We ran r2SCAN+U shifted to the HSE06 gap on double perovskite Sr₂NiTeO₆ [C2/m] and found that its long-wavelength refractive index is 1.95, its clamped-ion dielectric permittivity ε(∞) is 3.79, its refractive index at 589 nm is 1.99, its long-wavelength birefringence is 0.015, its birefringence (λ = 589 nm) is 0.016 and its Abbe coefficient is 33.
We ran r2SCAN+rVV10 shifted to the HSE06 gap on (ClF₂)(AsF₆) [C2/c] and found that its long-wavelength refractive index is 1.50, its clamped-ion dielectric permittivity ε(∞) is 2.26, its refractive index at 589 nm is 1.52, its long-wavelength birefringence is 0.195, its birefringence (λ = 589 nm) is 0.208 and its Abbe coefficient is 52.